Simulation summary

crystal, space group, case, functional, mean density of states in a window of roughly ±0.2 eV centred on E_F [states/eV per atom]
Sc4Ag2MgAl, R-3m, "+2.25% [11-20] uniaxial strain, lateral dimensions fixed", BLYP, 1.162
Ti3Zr3VBi2, P-62m, -, SOGGA, 0.959
Pb2SnHgTe4, Cmmm, -, vdW-DF-C09, 0.231
YZnGa2, P4/nmm, at the lattice parameters of YZnSn2, r²SCAN, 0.684